First-principles data

With DFT-HSE06, we obtain for Y2CS (P63/mmc) a lowest optical phonon frequency at Γ (imaginary shown as negative) of 65.75 cm⁻¹.

Calculations on MnIrPtAl (F4̄3m) with DFT-r2SCAN yield a lowest optical phonon frequency at Γ (imaginary shown as negative) of 142.0 cm⁻¹.

Calculations on Bi₃SbSe₂Te₄ (R3m) (+0.75% [11̄00] uniaxial strain) with PET-OMat-S+D3(BJ) (machine-learned potential) yield a lowest optical phonon frequency at Γ (imaginary shown as negative) of 20.53 cm⁻¹.

With DFT-PBEsol, we obtain for InGa₃P₃As (Amm2) (+1% [001] uniaxial strain) a lowest optical phonon frequency at Γ (imaginary shown as negative) of 56.46 cm⁻¹.

With DFT-HSE06, we obtain for RaS₂ (C2/c) a lowest optical phonon frequency at Γ (imaginary shown as negative) of 50.32 cm⁻¹.

Calculations on Li₂Be₂PAs (P4mm) with DFT-HSE06 yield a lowest optical phonon frequency at Γ (imaginary shown as negative) of 155.2 cm⁻¹.

Calculations on LT-zirconium(IV) molybdate (+2% [010] uniaxial strain) with DFT-PBEsol yield a lowest optical phonon frequency at Γ (imaginary shown as negative) of 30.28 cm⁻¹, an average high-frequency dielectric constant of 3.719 and a directionally averaged long-wavelength refractive index of 1.928.

With HSE06+D3, we obtain for 4H-stannic sulfide (P6₃mc) (under +2.25% shear between [11̄00] and [112̄0]) a lowest optical phonon frequency at Γ (imaginary shown as negative) of 19.05 cm⁻¹.

Calculations on Ge₇S₂Se₂Te₃ (C2/m) with PET-OMAD-S (machine-learned potential) yield a lowest optical phonon frequency at Γ (imaginary shown as negative) of -93.86 cm⁻¹.

With MACE-MPA-0 (machine-learned potential), we obtain for Na₇BiO₆ (R3) a lowest optical phonon frequency at Γ (imaginary shown as negative) of 81.83 cm⁻¹.

With DFT-PBEsol, we obtain for Cd₅ZnTe₆ (P3m1) a lowest optical phonon frequency at Γ (imaginary shown as negative) of 18.94 cm⁻¹, an orientation-averaged phonon thermal conductivity at 300 K of 4.082 W m⁻¹ K⁻¹, a lattice thermal conductivity perpendicular to the c axis at 300 K of 4.179 W m⁻¹ K⁻¹ and an isotopically pure lattice thermal conductivity κ_pure at 300 K, averaged over x, y and z of 4.139 W m⁻¹ K⁻¹.

With DFT-PBEsol, we obtain for Zr3N4 (Pnma) a lowest optical phonon frequency at Γ (imaginary shown as negative) of 67.69 cm⁻¹.

Calculations on BeCdSe₂ (P4̄m2) with r2SCAN+D4 yield a lowest optical phonon frequency at Γ (imaginary shown as negative) of 78.00 cm⁻¹, an average high-frequency dielectric constant of 6.143, a directionally averaged long-wavelength refractive index of 2.478 and a birefringence (n_e − n_o) of 0.076.

Calculations on Ca2RhLiN (P4/mmm) with SG4 yield a lowest optical phonon frequency at Γ (imaginary shown as negative) of 67.94 cm⁻¹.

Calculations on Ta₃PdZn₂ (P4/mmm) with DFT-r2SCAN yield a lowest optical phonon frequency at Γ (imaginary shown as negative) of 79.08 cm⁻¹.

With MACE-MPA-0 (machine-learned potential), we obtain for Ta4W3 (I4/mmm) a lowest optical phonon frequency at Γ (imaginary shown as negative) of 59.20 cm⁻¹.

Calculations on rock-salt cadmium monoxide ((001) in-plane biaxial strain of +2.4%) with BLYP yield a lowest optical phonon frequency at Γ (imaginary shown as negative) of 141.4 cm⁻¹.

Calculations on Al2S2Se (Immm) with DFT-r2SCAN yield a lowest optical phonon frequency at Γ (imaginary shown as negative) of 68.99 cm⁻¹.

With PET-OMat-S+D3(BJ) (machine-learned potential), we obtain for NbOCl₂Br (C2/m) (at p = 4 GPa) a lowest optical phonon frequency at Γ (imaginary shown as negative) of -39.29 cm⁻¹.

With DFT-r2SCAN, we obtain for Zr₂Si₂TeSe (P4mm) (ε_biax = +2% in the (110) plane, all other strains zero) a lowest optical phonon frequency at Γ (imaginary shown as negative) of 77.62 cm⁻¹.

Calculations on MgSc₂Co₂ (Immm) (at p = 1.5 GPa) with DFT-r2SCAN yield a lowest optical phonon frequency at Γ (imaginary shown as negative) of 126.2 cm⁻¹.

With rVV10, we obtain for HfZrS3Te (Cm) (-1.5% biaxial strain in the (100) plane) a lowest optical phonon frequency at Γ (imaginary shown as negative) of 62.46 cm⁻¹.

With HSE03, we obtain for ZrNi₂Zn₃ (P6/mmm) a lowest optical phonon frequency at Γ (imaginary shown as negative) of 34.97 cm⁻¹.

With DFT-r2SCAN, we obtain for dilanthanum triselenide (La₂Se₃) (P3̄m1) a lowest optical phonon frequency at Γ (imaginary shown as negative) of 66.17 cm⁻¹, an average high-frequency dielectric constant of 7.008, a directionally averaged long-wavelength refractive index of 2.647 and a birefringence (n_e − n_o) of -0.034.

Calculations on platinous sulfide (PtS) (P4₂/m) ((001) in-plane biaxial strain of +1.5%) with DFT-HSE06 yield a lowest optical phonon frequency at Γ (imaginary shown as negative) of 84.41 cm⁻¹.

Calculations on SrLa2HfO6 (R3) with DFT-r2SCAN yield a lowest optical phonon frequency at Γ (imaginary shown as negative) of 106.0 cm⁻¹.

With SevenNet-l3i5 (machine-learned potential), we obtain for Ca₃CuSn₂ (P4/mmm) a lowest optical phonon frequency at Γ (imaginary shown as negative) of 41.38 cm⁻¹.

Calculations on 2H-barium nickel trioxide (P6₃/mmc) ((101̄0) in-plane biaxial strain of +0.75%) with DFT-PBEsol yield a lowest optical phonon frequency at Γ (imaginary shown as negative) of -35.84 cm⁻¹.

With DFT-r2SCAN, we obtain for Cs2KCo3Se6 (C2/m) (+1.2% biaxial strain in the (100) plane) a lowest optical phonon frequency at Γ (imaginary shown as negative) of 48.12 cm⁻¹.

With DFT-PBEsol, we obtain for CsLuTeSe (R3m) a lowest optical phonon frequency at Γ (imaginary shown as negative) of 53.44 cm⁻¹, an average high-frequency dielectric constant of 6.661, a directionally averaged long-wavelength refractive index of 2.581 and a birefringence (n_e − n_o) of -0.285.

Calculations on Hg₃Zn₅S₅Se₃ (P3m1) (ε_biax = +2.4% in the (0001) plane, all other strains zero) with Stillinger-Weber (force field) yield a lowest optical phonon frequency at Γ (imaginary shown as negative) of 19.34 cm⁻¹.

Calculations on HfLu2Au (P4/mmm) with DFT-r2SCAN yield a lowest optical phonon frequency at Γ (imaginary shown as negative) of 73.31 cm⁻¹.